Simulation summary

HSE06 (partly with r²SCAN force constants) + T-matrix and Boltzmann transport predicts that Ti_{Ga} in indium gallium zinc oxide (ZnInGaO4) (space group R3m) (ordered model, q = +1, n_def = 1×10²⁰ cm⁻³, without phonon-carrier scattering) (remark: the same calculation in r2SCAN missed its lab check on dopants that give free carriers; the real, disordered material conducts heat much less well) has a ⟨τph-def⁻¹⟩ at 0.5 THz (mass difference only) of 0.00052 ns⁻¹, a ⟨τph-def⁻¹⟩ at 1 THz (mass difference only) of 0.0080 ns⁻¹, a ⟨τph-def⁻¹⟩ at 1.5 THz (mass difference only) of 0.041 ns⁻¹, a ⟨τph-def⁻¹⟩ at 2 THz (mass difference only) of 0.12 ns⁻¹, a ⟨τph-def⁻¹⟩ at 3 THz (mass difference only) of 0.19 ns⁻¹ and a ⟨τph-def⁻¹⟩ at 4 THz (mass difference only) of 1.1 ns⁻¹.
DFT (LDA) gives wurtzite Al0.75Sc0.25N with Zr on 12.5% of the cation sites and compensating vacancies on 4.17% of the cation sites (stress-free, one quasi-random Al28Sc12Zr6N48 cell) a κ⊥ (static, perpendicular to c, fixed strain) of 10.79 and a static dielectric constant along c at fixed strain of 18.48.
HSE06 on r²SCAN geometries gives an In atom (neighbours O at 2.14, 2.15, 2.23, 2.27, 2.28 and 2.29 Å; nearest metal In at 3.16 Å; 4.65 Å from the defect) at interstitial H (charge 0; as H on metal; nearest metals In at 2.4 Å, Zn at 2.7 Å, Zn at 2.8 Å, Zn at 3.0 Å and In at 3.1 Å) in amorphous indium gallium zinc oxide with an atomic ratio of In:Ga:Zn = 3:1:2 (remark: a learned potential made the glass; the structure isn't a minimum in HSE06; this method's Ga and In couplings were 30 to 70% too small in two measured radicals; the isotropic part lacks core polarization; this form is never the stable one in HSE06) a ¹¹⁵In isotropic hyperfine coupling constant of 14.9 MHz, a smallest-magnitude principal value of the ¹¹⁵In hyperfine tensor of 11.9 MHz, a ¹¹⁵In A-tensor principal value (middle by absolute value) of 12.0 MHz and a ¹¹⁵In A-tensor principal value (largest by absolute value) of 20.9 MHz.
r²SCAN+rVV10 on rev-vdW-DF2 geometries gives an ordered monolayer of the thiol C11H24S (R-SH → RS* + H*, R = undecyl, H* on a surface anion) on clean alpha-Al2O3 (0001) (Γ = 5.11 molecules nm⁻², 1/cell) (remark: this kind of calculation missed its lab check; such changes were mostly too negative) a WF shift vs. uncoated substrate (flat-band vacuum-level step) of 0.64 eV.